Calculated properties

crystal  symmetry  case  method  remark  result
Ge vacancy near the interface of pseudomorphic Si on Si0.75Ge0.25(001)  -  depth in Si₀.₇₅Ge₀.₂₅ = 7.5 Å relative to interface 1, first-shell neighbours 2×Ge, 2×Si  HISS  one site in one model; includes a wider rearrangement of the stack; the same calculation in HSE06 missed its lab check  Fermi level position above the Si₀.₇₅Ge₀.₂₅ VBM where the stable charge state changes between +2 and +1 0.02 eV; Fermi level position above the Si₀.₇₅Ge₀.₂₅ VBM where the stable charge state changes between +1 and 0 0.35 eV; Fermi level position above the Si₀.₇₅Ge₀.₂₅ VBM where the stable charge state changes between 0 and -1 0.65 eV
zinc-blende GaAs  F-43m  Be on Ga's site next to a vacancy of As, net spin 1 μB at charge +1 and 0 μB at charge 0, in a metastable form at charge +1 and 0  DD-r2SCAN  one charge is never the lowest (negative U); other motions may carry the capture; one vibration describes it poorly; from an extrapolated curve; such barriers missed their lab check, and real ones can be far lower  Eb (Marcus), electron capture, q = +1 0.09 eV
ordered Mg₀.₅Zn₀.₅Se  P4̄m2, No. 115  Co_Mg defect, ordered compound, μi set to the pure elements  r2SCAN+rVV10 with HSE06 band edges  not checked against measurements  E_form (EF at midgap) 2.38 eV; favoured charge state with the Fermi energy at the middle of the band gap 0.00 e
surface reaction P(CH₃)₂* → PCH₃* + CH₃* on θ-phase CuAl₂(101) (Al/Cu termination)  -  -  harmonic transition-state theory on rev-vdW-DF2  this method missed its lab check on barriers; the surface itself rearranges  log10 of the rate constant of the forward reaction in s⁻¹ at 200 °C -3.3; log10 of the rate constant of the forward reaction in s⁻¹ at 300 °C -0.5; log10 of the rate constant of the forward reaction in s⁻¹ at 400 °C 1.4; log10 of the reverse rate coefficient in s⁻¹ per surface site at 300 °C, for unit coverages of the reacting species -1.1
In-Zn-O in the amorphous phase (In:Zn at. ratio 2:1)  -  O atom (bonded to 2 In and 1 Zn at 2.02 to 2.34 Å), pristine structure from quench run 6  HSE06 on r2SCAN geometries  such values missed their lab check; a learned potential made the glass  ¹⁷O QCC (C_Q) -5.52 MHz
C  Fd3̄m, No. 227  He on an interstitial site at the 90° Lomer dislocation, Burgers vector 1/2⟨110⟩, line along ⟨110⟩, glide plane (001), core structure: 5/7 ring, one defect per 10.1 Å of line  r2SCAN  this method missed its lab check in Si; the crystal between the cell's cores is strongly sheared  defect–dislocation binding energy for q = 0, positive for attraction 3.51 eV
nitrogen dangling bond with three Ga neighbours plus an added F atom, near the interface of SiO₂ grown on the polar faces of GaN  -  1.1 Å into the GaN from its (0001̄) nitrogen-face interface with SiO₂ (interface 2)  HSE06  one site in one model; the passivant doesn't stay bonded at the defect; the defect moves or rebonds away from this site  total spin moment in charge state -1 1 μB; shortest bond length of the F atom, to Si, charge state -1 1.780 Å; IAO charge on the fluorine atom (q = -1) -0.53 e; Hirshfeld spin population of the most spin-polarized atom, N, charge state -1 0.76 μB
a free-standing (101) film of 8 cation layers cut from polar orthorhombic (Pca21) ZrO2  -  polar axis c, with 1 × (O replaced by NH) on each face per 37 Å² cell  LDA on r2SCAN+rVV10 geometries  not checked against measurements; it may have no barrier to the lower form; sensitive to the arrangement of H; only metastable  vacuum level step across the film (positive-polarization side minus negative-polarization side) -1.52 eV
In-Zn-O in the amorphous phase (In:Zn at. ratio 1:2)  -  O atom (bonded to 2 In and 1 Zn; 3.20 Å from the defect) at an O vacancy (charge 0; the missing O was bonded to 1 In and 3 Zn; nearest metals Zn at 1.7 Å, In at 2.4 Å, Zn at 2.4 Å, Zn at 2.7 Å and Zn at 3.0 Å)  r2SCAN  not checked against measurements; a learned potential made the glass; with the core hole its sign may differ  initial-state oxygen 1s core-electron binding energy minus its mean value in the film without defects -0.21 eV; initial-state O 1s core-level binding energy shift relative to the same atom in the defect-free structure 0.07 eV
excess boron atom in a-Ti₃₅Si₂₂N₄₃  -  in one cell, at the highest saddle of the easiest endless path, with nearby atoms N 1.44, Ti 2.14, Ti 2.23, Ti 2.30 Å away  r2SCAN  a learned potential made the glass  B net atomic charge (Bader partitioning) 0.07 e; approximate V̄_B per atom 4.1 Å³; maximum host-atom displacement (Si atom) 0.58 Å
the reaction HCHO* → HCO* + H* on Ru(0001) precovered with 1.3 dmpd per nm²  -  1.59 nm² cell, dmpd: 2,4-dimethylpentadienyl  r2SCAN+rVV10//rev-vdW-DF2  not checked against measurements; an adsorbed state may be short-lived  energy of reaction with all species adsorbed separately -0.38 eV
scission of surface-bound Mo(CO)₆ into surface-bound Mo(CO)₅ and CO on Mo(321) predosed with H to 10.8 atoms/nm²  -  cell cross-section 1.67 nm^2  RPBE//rev-vdW-DF2  the saddle has no imaginary mode on a rigid slab  energy of the activated complex relative to the reactant in the gas phase -0.39 eV
ordered Hf₀.₅Zr₀.₅O₂  Pc, No. 7  Oᵢ-Ta_Hf associate, polar orthorhombic phase, Hf and Zr in alternate (001) planes, charge +1, on the O site with 2 Zr at 2.04 to 2.16 Å and 1 Hf at 2.13 Å, atom: Zr with 8 O at 2.09 to 2.34 Å, 2.1 Å from the defect  r2SCAN ΔSCF  such values missed their lab check, which had only other elements  Zr 3d XPS chemical shift relative to the defect-free host 0.12 eV; initial-state contribution to the Zr 3d core-level shift relative to the perfect crystal 0.13 eV; final-state contribution to the Zr 3d core-level shift relative to the perfect crystal -0.01 eV
H interstitial near where Si₃N₄ meets the (11̄00) face of GaN  -  5.8 Å into the GaN from interface 2, bonded to 1 Ga + 1 N at charge +1, bonded to 3 Ga at charge -1, Fermi level at the VBM of GaN, against H2 molecules  r2SCAN  one site in one model; the H stays a proton, with its electrons on the stack's own atoms; not checked against measurements  ΔEf, charge state 0 2.84 eV
P in place of one Ti atom 2.2 Å below the TiN(100) surface  -  -  RPBE on rescaled rev-vdW-DF2 geometries  the same calculation in rev-vdW-DF2 missed its lab check on pure metals  substitutional incorporation energy (P source: gaseous PH₃ minus 3/2 H₂, Ti sink: crystalline Ti) 5.82 eV; solute segregation energy (zero at the corresponding site 4.2 Å deep, negative where this site is more stable) -0.02 eV
gaseous C12H36ClN2SbSi4 (SMILES C[Si](C)(C)[N]([Sb]([Cl])[N]([Si](C)(C)C)[Si](C)(C)C)[Si](C)(C)C)  -  from the solid, SG P21/c, 4 formula units in the primitive cell  rev-vdW-DF2  -  dipole moment μ 2.36 D; average antimony–chlorine bond length 2.441 Å; average antimony–nitrogen bond length 2.074 Å; average silicon–nitrogen bond length 1.771 Å; average silicon–carbon bond length 1.883 Å